DFT results

distorted form of the adsorbate-free c-TaN(100) surface, Si atom (bonded to 4 Cl, and to Ta of the surface) of intact adsorbed SiCl4, adsorbed at a surface density of 0.65 × 10¹⁴ per cm² / r²SCAN ΔSCF on r²SCAN+rVV10 geometries (remark: not checked against measurements; the thin slab distorts; the surface is metastable, as it has a lower form; partly dissociated, with a bond stretched by over 18%; the slab is probably too thin, so it may be 0.4 eV off; at best metastable, as a reacted form is lower) / EB(Si 2p3/2) + Φ(adsorbate-free surface) − EB(Si 2p3/2 of Si bonded to 4 Cl in gas-phase SiCl4) -5.07 eV / silicon 2p3/2 chemical shift (initial-state part, relative to silicon bonded to 4 Cl in SiCl4 vapour, after adding the work function of the surface without adsorbates) -1.89 eV / final-state (FS) term of the Si 2p3/2 CLS (ref. Si bound to 4 Cl in SiCl4 gas, adsorbate-free surface WF added) -3.18 eV
α-cristobalite SiO2(101) with 4.9 Q³ silanols/nm², Si atom (in C5H14OSbSeSi; bonded to 3 C and Se) of the adsorbed product of the step O-Sb(OEt)2* + Se(SiMe3)2 → O-Sb(OEt)(Se(SiMe3))* + SiMe3(OEt) (earlier: Sb(OEt)3 binds at O-H and loses OEt as EtOH), adsorbed at a surface density of 0.61 × 10¹⁴ per cm² / HSE06 ΔSCF on r²SCAN+rVV10 geometries (remark: not checked against measurements; the product may have lower forms; less sure, as electrons probably drifted into a level that the hole pulls down) / core-level Si 2p3/2 binding-energy shift (relative to Si bonded to 3 C and Se in gaseous Se(SiMe3)2) 0.02 eV
uncovered (111) face of copper, Si atom (bonded to 2 H and 2 C, and to 2 Cu of the surface) of intact adsorbed SiH2Me2, adsorbed at a surface density of 1.14 × 10¹⁴ per cm² / r²SCAN ΔSCF on r²SCAN+rVV10 geometries (remark: not checked against measurements) / core-level Si 2p3/2 binding-energy shift (relative to Si bonded to 2 H and 2 C in gaseous SiH2Me2, after adding the adsorbate-free surface's work function) -1.19 eV / initial-state part of the Si 2p3/2 shift (relative to Si bonded to 2 H and 2 C in gaseous SiH2Me2, after adding the adsorbate-free surface's work function) 1.93 eV / final-state (screening) part of the Si 2p3/2 shift (relative to Si bonded to 2 H and 2 C in gaseous SiH2Me2, after adding the adsorbate-free surface's work function) -3.12 eV
bare m-HfO2(001) surface, Si atom (bonded to 4 F, and to O of the surface) of intact adsorbed SiF4, adsorbed at a surface density of 0.95 × 10¹⁴ per cm² / r²SCAN ΔSCF on r²SCAN+rVV10 geometries (remark: not checked against measurements; the surface is metastable, as it has a lower form; at best metastable, as a reacted form is lower; a bond of the surface opens) / Si 2p3/2 core-level shift with respect to Si bound to 4 F atoms in gaseous SiF4 -1.72 eV / initial-state contribution to the Si 2p3/2 core-level shift relative to Si bonded to 4 F in gas-phase SiF4 0.35 eV / final-state effect on the Si 2p3/2 core-electron binding energy shift from Si bonded to 4 F in gaseous SiF4 -2.07 eV
pristine (010) facet of β-phase Ga2O3, Si atom (in H5Si2; bonded to 3 H and Si) of reacted Si2H6 (split into H5Si2 (on O) and H (on Ga)), adsorbed at a surface density of 0.73 × 10¹⁴ per cm² / r²SCAN ΔSCF on r²SCAN+rVV10 geometries (remark: not checked against measurements; the surface is metastable, as it has a lower form; other products may be lower) / Si 2p3/2 binding energy shift relative to Si bonded to 3 H and Si in gas-phase Si2H6 0.25 eV / initial-state contribution to the Si 2p3/2 core-level shift relative to Si bonded to 3 H and Si in gas-phase Si2H6 1.67 eV / relaxation contribution to the Si 2p3/2 chemical shift, referenced to silicon bonded to 3 H and one Si in the free Si2H6 molecule -1.42 eV